According to r2SCAN and PBEsol+U, Ag2NiGeS4 (space group P1) (remark: signs depend on the cell's orientation) has a piezo coefficient d11 of 1.0 pC/N, a piezo coefficient d12 of -2.5 pC/N, a piezo coefficient d13 of 2.3 pC/N, a piezo coefficient d14 of 13.9 pC/N, a piezo coefficient d15 of 3.2 pC/N and a piezo coefficient d16 of -6.5 pC/N.